We ran SG4 on monoclinic Sc₆TeSSe (Cm, No. 8) (remark: doubtful: it includes the strain energy of another functional's geometry) and found that its Sc₆Te₂Se–Sc₆S₂Se mixing energy (C2/m endmembers as reference) is 9.326 meV atom⁻¹.